Calculated properties

1. BiCuF$_4$ in No. 65: GGA-PBEsol largest spin moment on one atom 0.078 μB
2. FeCrB$_8$ in No. 10, uniaxial strain ε = -1.5% along [100]: GGA-PBE (remark: doubtful) density of states within about 0.2 eV of the Fermi level 0.164 states/eV per atom
3. ordered Zr$_{0.25}$Ti$_{0.75}$Si$_2$ in No. 25: RPBE volume 15.3 Å³ per atom
4. InGaNAs in No. 160, external pressure of 4 GPa: rVV10 density of states within about 0.2 eV of the Fermi level 0.246 states/eV per atom